Task: estimate the HSE06-D3(BJ)//r²SCAN+rVV10 result for the reaction SiH3Cl(g) → SiH3* + Cl* (dissociative adsorption) at two neighbouring top atoms (bare Si and bare Si) on otherwise H-covered Si(111) (1.15 nm² cell) (remark: r2SCAN+rVV10 missed its lab check on barriers).
Answer: forward reaction barrier from the adsorbed state 0.15 eV, energy of the transition state above the separated reactants -0.26 eV, reverse activation barrier Ea(rev) 2.51 eV and Ea,overall (largest energy increase from any state to a later one) 0.15 eV

Task: estimate the RPBE//rev-vdW-DF2 result for the reaction Al(CH3CH(CH2)CH3)3Br* + TiBr3* → Al(CH3CH(CH2)CH3)2Br* + Ti(CH3CH(CH2)CH3)Br3* on Al-terminated γ-TiAl(110) (remark: may include the slab's own magnetism).
Answer: transition-state energy relative to the separately adsorbed reactants 1.19 eV

Task: estimate the DFT-PBEsol result for Ru20Si80 (amorphous) (melt-quenched) (remark: not fully relaxed; a learned potential made the glass).
Answer: DOS(EF) 0.27 states/(eV atom)

Task: estimate the RPBE ΔSCF on r²SCAN+rVV10 geometries result for an N atom (bonded to 3 F, and to Ru of the surface) of intact adsorbed NF3 on bare RuAl(110) (coverage 1.00 per nm²) (remark: its lab check passed, but had no case like this; at best metastable, as a reacted form is lower).
Answer: N 1s binding energy (referenced to the Fermi level, calibrated to one measured line) 403.82 eV

Q: What does rev-vdW-DF2 give for the reaction H2O2* → OOH* + H* on W(110) (remark: this method missed its lab check; probably too high; only an estimate, as no saddle converged; a reactant or product has no intact minimum)?
A: The transition-state energy relative to the gas-phase reactant is -1.58 eV.

Task: estimate the r²SCAN+rVV10 result for a free-standing (101) slab of polar orthorhombic (Pca21) HfO2 with 8 cation layers (polar axis c, with 1 HCl taken up on each face per 36 Å² cell) (remark: the same calculation in HSE06 missed its lab check; it may have no barrier to the lower form; sensitive to the arrangement of H; only metastable; the k-mesh can miss a band edge).
Answer: ionisation potential from the bulk valence band maximum at the positively polarised face 7.04 eV and bulk-based ionization potential (IP) of the negative polar face 9.34 eV

Task: estimate the optB88-vdW//r²SCAN+rVV10 result for tricarbonyl(trimethylenemethane)ruthenium adsorbed on a full inhibitor layer of bis(dimethylamino)dimethylsilane (bound by SiMe2(NMe2)2 + H* → SiC4H12N* + C2H7N; 1.4 per nm²), less one molecule per cell, on Cu2O(100) with 5.6 bridging OH per 100 Å² (model for the native oxide on copper) (1.43 nm² cell) (remark: not checked against measurements).
Answer: molecular adsorption energy (negative if bound) -0.82 eV

Task: estimate the PBE0-D3(BJ)//ωB97X-D3(BJ) result for the product complex of the gas-phase reaction Si(CH3)2(N(CH3)2)2 + Si(OH)2(OSiH3)2 → Si(CH3)2(N(CH3)2)(OSi(OH)(OSiH3)2) + HN(CH3)2 (singlet; second reactant: a molecular model of a geminal silanol; surface modeled: silica) (remark: not checked against measurements).
Answer: enthalpy change from the free reactants at 298 K -126.0 kJ mol⁻¹

Q: What does transition-state theory on HSE06-D3(BJ)//r²SCAN+rVV10 give for the reaction O-[C3H9Si]* + Hf(NMe2)4 → O-Hf(NMe2)3* + [C3H9Si]NMe2 (Hf(NMe2)4 = tetrakis(dimethylamido)hafnium) at a full inhibitor layer of (dimethylamino)trimethylsilane (bound by SiMe3(NMe2) + H* → SiC3H9* + C2H7N; 3.4 per nm²) on amorphous InGaZnO4 with 6.9 OH per nm² (1.16 nm² cell, gas at 10 Pa) (remark: not checked against measurements; from a constrained structure, not a true saddle; one patch of a glass that a learned potential made; the slab has a lower form; with estimated vibrations)?
A: The log10 of the net rate per site in s⁻¹ at 150 °C, ignoring competing reactions is -33.7, the log10 of the net rate per site in s⁻¹ at 250 °C, ignoring competing reactions is -28.4 and the log10 of the net rate per site in s⁻¹ at 350 °C, ignoring competing reactions is -24.7.

Task: estimate the ωB97X-D3(BJ) result for gaseous MoFCl2⁺ (triplet, cation of: dichlorofluoromolybdenum).
Answer: Hirshfeld charge q(Mo) 1.00 e, Hirshfeld charge q(F) -0.10 e, partial charge per Cl atom (Hirshfeld) 0.05 e, unpaired spin population on molybdenum from Hirshfeld analysis 1.77, unpaired spin population on fluorine from Hirshfeld analysis 0.00 and Hirshfeld atomic spin population of each Cl 0.12

Q: What does rev-vdW-DF2//r²SCAN+rVV10 give for MoF6 adsorbed on a free monolayer of MoS2, with one top S in 16 missing (coverage 0.72 per nm², intact) (remark: not checked against measurements; the gap nearly closes, so it's sensitive to the cell and method)?
A: The adsorption energy (negative if bound) is -0.33 eV.

Q: What does RPBE ΔSCF on r²SCAN+rVV10 geometries give for a surface Ni atom (bonded to 4 Si, and to Cl of the adsorbate; 0.2 Å above the adsorbate-free surface's top heavy atom) beside reacted WCl6 (split into Cl4W (on Ni and Si) and 2 × Cl (on Si)) on clean NiSi(010) slab (Miller indices referred to the Pnma cell with b shortest) (coverage 0.89 per nm²) (remark: its lab check passed, but had no case like this; the thin slab distorts; the surface is metastable, as it has a lower form; other products may be lower)?
A: The ΔEB(Ni 2p3/2) relative to the substrate line is -0.82 eV.